compound	system	functional	remark	energy of the final state relative to the neutral site alone and HF in the gas [eV]
near-interface O vacancy in Si4O5N2/Si(001)	0.8 Å into the amorphous Si4O5N2 from interface 1, total charge 0, reaction: among the atoms of Si-Si + HF, a step that breaks F-H and forms Si-F and Si-H	RPBE	one path at one site in one model; an end point may not be fully relaxed; may include a change elsewhere in the stack; the path dips below its end; the products have a lower arrangement; not checked against measurements	-1.83